{"compound": "P-31m Ta2N(10-10) on Pmc21 AlGaN2(100) [wurtzite (11-20)]", "method": "r2SCAN+rVV10", "shortest interatomic distance across the interface [Å]": 2.01, "interface dipole potential step ΔV [eV]": -0.408}